compound; case; theory; remark; result
Ni substituting for Ti at the coherent interface of C54 TiSi2(001) with O-terminated α-quartz SiO2(0001); substituting for Ti 1.8 Å from the interface plane, one solute atom per 0.59 nm², matched at 1:1 surface cells, rotated by 0.1°, SiO2 strained by -2.9% and -3.4%, with a the shortest axis and c the longest; r2SCAN meta-GGA; "not checked against measurements; an idealized interface, with no sites tried inside the SiO2"; E_seg relative to a substitutional site in bulk TiSi2 (negative if bound) -1.19 eV
W substituting for Ti at the coincidence interface of C54 TiSi2(001) with bcc Ta(110); substituting for Ti 3.4 Å from the interface plane, one solute atom per 1.18 nm², matched at 6:15 surface cells, rotated by 10.7°, Ta strained by 1.6% and 0.2%, with a the shortest axis and c the longest; r2SCAN meta-GGA; "not checked against measurements; an idealized interface, with no sites tried inside the Ta"; E_seg relative to a substitutional site in bulk TiSi2 (negative if bound) 0.06 eV
Al substituting for Si at the (101) twin boundary in C54 TiSi2; one solute atom per 0.80 nm², with a the shortest axis and c the longest; RPBE; not checked against measurements; solute segregation energy to the energetically preferred site from a substitutional site in bulk TiSi2 (negative if bound) -0.24 eV
substitutional Cl_Ti at the coincidence-site interface of C54-structure TiSi2(001) with TiN(111) terminated by N; one solute per 1.38 nm² of interface, 7:19 surface-cell match, rotation angle 4.2°, TiN under -3.1% and -3.6% in-plane strain, a shortest, c longest; RPBE; "not checked against measurements; an idealized interface, with no sites tried inside the TiN; the solute relaxes over 1 Å off that site"; solute segregation energy to the energetically preferred site from a substitutional site in bulk TiSi2 (negative if bound) -2.55 eV